Computed values

compound, symmetry, case, method, remark, result
SnWMoS6, Cm, -, HSE06+D3(BJ), -, theoretical band gap 0.93 eV
MoRu3Si2, P4/mmm, "point defect Mn_Ru (13-fold site), on 1 of 12 sublattice sites", PBEsol, -, substitutional energy 0.59 eV
Sr2Ag4ZnAl3, P-4m2, "neutral Sr vacancy, 40-atom cell, from the pure elements", r2SCAN+SOC, doubtful: it includes the strain energy of another functional's geometry, E_f 3.24 eV
MoSSe, R3m, "sheet, 1 layer", HISS, doubtful, valence band maximum below the vacuum level 6.65 eV
Ta2NbWS8, Pmm2, "point defect V_Ta[0] (site 2 of 2), vs. pure elements, 24 atoms/cell", LDA, doubtful: it includes the strain energy of another functional's geometry, E_f 5.78 eV
PtPd5Ag4, P4/mmm, "point defect Li_Pd (site 1 of 3), on 1 of 20 sublattice sites", PET-OMat-S (machine-learned potential), -, substitutional energy -1.00 eV
FeCo8, I4/mmm, -, r2SCAN, doubtful: it includes the strain energy of another functional's geometry, heat of formation -0.02 eV/atom
ZrTaCSn (11-20), P-3m1, film thickness 8.2 Å, r2SCAN, -, surface energy σ 1.99 J m-2
ordered Ga0.4Al0.6P, C2, -, HSE03, -, theoretical band gap 2.11 eV
In5Te2Se2S, R3m, -, HSE06, -, average DOS within approximately ±0.2 eV of the Fermi level 0.357 states/eV per atom
TiMo3S7Se, Pm, -, r2SCAN+D3(BJ)-ATM, -, average DOS within approximately ±0.4 eV of the Fermi level 0.299 states/eV per atom
Y3BiO7, P-1, "point defect Hf_Bi (site 2 of 2), on 1 of 4 sublattice sites", HISS, -, theoretical largest eigenvalue gap in the neighborhood of the Fermi level 3.197 eV; theoretical gap between the highest occupied and lowest unoccupied levels 3.197 eV; total spin moment ms of the cell 1 μ_B; maximum spin magnetic moment on a single atom 0.482 μ_B
CuAlSeTe (010), Cc, film thickness 12.2 Å, HISS, doubtful: it includes the strain energy of another functional's geometry, surface energy σ 0.43 J m-2
TiSn2TaS8, -, "point defect V_S[0] (next to 2 Sn and 1 Ti) in a sheet, 36-atom supercell", LDA, -, work function φ 6.00 eV
MgCu2SiSe4, Pmn21, "point defect Ag_Si, on 1 of 4 sublattice sites", r2SCAN+SOC, doubtful: it includes the strain energy of another functional's geometry, substitutional energy 2.35 eV
CsFe2Sb2, I4/mmm, -, TM, "doubtful: the cells may differ in a second way, such as a distortion that only some of them made, so their differences needn't come from the stated change", average DOS within approximately ±0.4 eV of the Fermi level 0.592 states/eV per atom; spin polarization near the Fermi level 11.27 %; maximum spin magnetic moment on a single atom 2.036 μ_B